With r2SCAN+rVV10, we obtain for Sb2 Se2 Te1 in R-3m a bulk modulus B of 34 GPa.
With DFT-r2SCAN, we obtain for the (100) Al5 Se4 Te4 surface in F-43m a surface energy γ of 0.1 J/m².
With DFT (LDA), we obtain for In1 Sb2 Te1 in P-3m1 a modulus of elasticity in shear of 17 GPa and a Young's modulus of 43 GPa.
Calculations on Cd1 O4 Sc2 in Fd-3m with DFT-r2SCAN yield a static k value of 15.